Computed values

According to r²SCAN+rVV10, the reaction Hf(MeCp)2Me(OMe) → C14H19HfO* + H* (by C-H scission; Hf(MeCp)2Me(OMe) = methoxo(methyl)bis(methylcyclopentadienyl)hafnium) at a full inhibitor layer of ethanol (bound by EtOH → C2H5O* + ½ H2; 5.7 per nm²), less one molecule per cell, on clean Ru(0001) (1.57 nm² cell) (remark: an unconfirmed saddle; the inhibitors move aside, over an unknown barrier) has a reacting C-H distance at the transition state of 1.61 Å, a reacting H-Ru distance at the transition state of 1.70 Å and a reacting C-Ru distance at the transition state of 2.34 Å.
According to r²SCAN+rVV10, the reaction Hf(MeCp)2Me(OMe) → C14H19HfO* + H* (by C-H scission; Hf(MeCp)2Me(OMe) = methoxo(methyl)bis(methylcyclopentadienyl)hafnium) at a full inhibitor layer of ethanol (bound by EtOH → C2H5O* + ½ H2; 6.7 per nm²) on bare W(110) (1.48 nm² cell) (remark: an unconfirmed saddle; its electronic state is in doubt; the inhibitors move aside, over an unknown barrier) has a reacting C-H distance at the transition state of 1.88 Å, a reacting H-W distance at the transition state of 2.12 Å and a reacting C-W distance at the transition state of 3.21 Å.
At the r²SCAN+rVV10 level, the reaction Hf(NMe2)4 → C8H23HfN4* + H* (by C-H scission; Hf(NMe2)4 = tetrakis(dimethylamido)hafnium) at a full inhibitor layer of acetic acid (bound by AcOH → C2H3O* + O* + ½ H2; 3.9 per nm²), less one molecule per cell, on bare Mo(110) (1.54 nm² cell) (remark: an unconfirmed saddle) shows a reacting C-H distance at the transition state of 1.42 Å, a reacting H-Mo distance at the transition state of 1.91 Å and a reacting C-Mo distance at the transition state of 2.64 Å.
At the r²SCAN+rVV10 level, the reaction Hf(NEtMe)4 → C12H31HfN4* + H* (by C-H scission; Hf(NEtMe)4 = tetrakis(ethylmethylamido)hafnium) at a full inhibitor layer of ethanol (bound by EtOH → C2H5O* + ½ H2; 4.7 per nm²), less one molecule per cell, on bare Cu(111) (1.48 nm² cell) shows a reacting C-H distance at the transition state of 2.09 Å, a reacting H-Cu distance at the transition state of 1.72 Å and a reacting C-Cu distance at the transition state of 3.04 Å.